Co5Al4Ge [P4/mmm], +0.5% uniaxial strain along [001] by r2SCAN → magnetization M 0.2 μ_B/atom
BiYMn2O6 [R3, no. 146] by HISS → me* 1.07 m0